Calculated properties

Q: What does r2SCAN meta-GGA give for He at an interstitial site in dititanium nitride [P42/mnm, no. 136] (most favorable site neglecting zero-point motion, He coordination: 4 Ti + 1 N)?
A: The nearest He–Ti separation is 1.82 angstrom, the nearest He–N separation is 2.21 angstrom and the distance between the He atom and the closest Ti site of the perfect lattice is 1.60 angstrom.